DFT results

| Crystal | Space group | Method | Formation energy [eV/atom] | measured |
|---|---|---|---|---|
| LaAlBr | P-3m1 | r2SCAN+rVV10 | -1.32 | - |
| KVO3 (potassium metavanadate) | Pbcm | r²SCAN | -2.54 | formation enthalpy -1170 kJ/mol (orthorhombic) |
| Ag3F2 | Immm | r²SCAN | -0.93 | - |
| CaCo2B2 | Fddd | r²SCAN | -0.31 | - |